Task: estimate the optB88-vdW result for a 2D form of Ni₂S₃Se (P3̄m1) (1-layer slab).
Answer: electron affinity 5.32 eV

Q: What does HISS give for F-site H (HF) in a sheet of F₂O₂U (1/14 substitution)?
A: The electron affinity is 4.87 eV.

Q: What does DFT-r2SCAN give for a slab model of the (101) surface of La₃N₆Ti₂ (ca. 8 Å thick, in the ordered crystal's own setting, outermost Ti sites occupied by Cr)?
A: The electron affinity is 3.58 eV.

Q: What does DFT-HSE06 give for the (010) surface of MgSb₂Sn₂ (Cmc2₁) (film thickness 8.6 Å) (remark: doubtful: this k-mesh is coarse for a metal)?
A: The electron affinity is 4.27 eV.

Q: What does DFT-HSE06 give for the (101̄0) surface of F₆MgZn₂ (P3̄1m) (film thickness 17.7 Å)?
A: The electron affinity is 2.56 eV.

Q: What does HSE12 give for the (110) surface of Br₂Zn (I4̄2d) (film thickness 8.2 Å)?
A: The electron affinity is 3.28 eV.

Task: estimate the rVV10 result for a 2D form of Pt₂S₃Se (P2/m) (2L).
Answer: electron affinity 5.01 eV

Task: estimate the DFT-HSE06 result for the (112̄0) surface of AsK₂Pb₂Sb (P3m1) (film thickness 6.6 Å).
Answer: electron affinity 2.87 eV

Task: estimate the revTPSS result for the (112̄0) surface of BaBiLi (P6₃/mmc) (film thickness 7.5 Å).
Answer: electron affinity 3.15 eV

Q: What does DFT (LDA) give for the (112̄0) surface of CaHgO₂ (P6₃/mmc) (film thickness 8.9 Å)?
A: The electron affinity is 2.99 eV.

Task: estimate the HSE06+D3(BJ) result for a 2D form of Mo₄S₁₀W (Cm) (1-layer slab).
Answer: electron affinity 4.16 eV

Q: What does DFT-HSE06 give for the (001) surface of YAgSe2 (P212121) (13.6 Å film)?
A: The electron affinity is 4.28 eV.

Q: What does DFT-HSE06 give for the (112̄0) surface of Al₂Ga₃PSb₄ (R3m) (film thickness 6.4 Å)?
A: The electron affinity is 4.64 eV.

Task: estimate the r²SCAN+D3(BJ) result for the (010) surface of HRbS (P2₁/m) (film thickness 5.0 Å).
Answer: electron affinity 1.29 eV

Task: estimate the HSE06+D3(BJ) result for a sheet of TiSn4S9Se (Cm) (1 layer).
Answer: electron affinity 5.53 eV

Task: estimate the HSE06+D3 result for a 2D form of AsS₂Sb₂ (C2/m) (3L).
Answer: electron affinity 3.56 eV

Q: What does DFT (LDA) give for the (112̄0) surface of AuBiSr (P6₃mc) (film thickness 4.8 Å)?
A: The electron affinity is 3.00 eV.

Q: What does HSEsol give for the (110) surface of O₄TiZr (I4₁md) (film thickness 9.4 Å)?
A: The electron affinity is 3.87 eV.

When O3SrTi (perovskite, Pm-3m) is measured, the electron affinity is 4.1 eV.
Task: estimate the DFT-PBEsol result for the (010) surface of O₃SrTi (P2₁/m) (film thickness 7.7 Å).
Answer: electron affinity 1.56 eV

Task: estimate the r²SCAN+rVV10 result for the (100) surface of Si (C2/m) (H-terminated 12.0 Å slab).
Answer: electron affinity 3.62 eV

Task: estimate the DFT-PBEsol result for the (100) surface of Ag₂AlBSe₄ (I4̄) (film thickness 8.6 Å).
Answer: electron affinity 4.45 eV

Q: What does DFT-HSE06 give for the (100) surface of CSi₇ (I4̄2m) (film thickness 7.8 Å)?
A: The electron affinity is 4.79 eV.

Q: What does vdW-DF3-opt1 give for the (001) surface of Bi2O2S (Pnnm) (9.5 Å film)?
A: The electron affinity is 4.42 eV.

Q: What does DFT (LDA) give for a (001) film of PbCl2 (about 9 Å thick, with F for the outermost Cl)?
A: The electron affinity is 2.72 eV.

Task: estimate the HSE12+SOC result for the (010) surface of GaN₄Sc₃ (C2/m) (film thickness 4.7 Å).
Answer: electron affinity 2.41 eV

Task: estimate the LAK result for the (110) surface of GeSi3 (I-42d) (7.8 Å film, hydrogen-capped).
Answer: electron affinity 3.10 eV

Q: What does DFT-HSE06 give for the (11-20) surface of SrBeSbH (P3m1) (12.6 Å film)?
A: The electron affinity is 2.85 eV.

Q: What does N12-SX give for the (100) surface of LaOPZn (P4/nmm) (film thickness 10.0 Å)?
A: The electron affinity is 2.36 eV.

Task: estimate the DFT-r2SCAN result for the (112̄0) surface of MgS₃SeZn₃ (P3m1) (film thickness 9.7 Å).
Answer: electron affinity 3.23 eV

Task: estimate the DFT-HSE06 result for the (001) surface of Se₃Sn₂ (Pnma) (film thickness 21.4 Å).
Answer: electron affinity 4.54 eV

Q: What does DFT-PBEsol give for the (11-20) surface of Ge2STe (R3m) (8.0 Å film)?
A: The electron affinity is 4.11 eV.

Task: estimate the DFT-r2SCAN result for the (11-20) surface of Cd3Hg2Se5 (R3m) (8.6 Å film).
Answer: electron affinity 4.47 eV